Computed values

DD-RSH-CAM run on orthorhombic ordered Mg0.5Zn0.5O (space group Pmc2_1), Cd at the Zn position (Cd_Zn), ordered alloy (remark: not converged with the cell's size) finished: PL band width W(300 K) for electron capture by the +1 state = 0.68 eV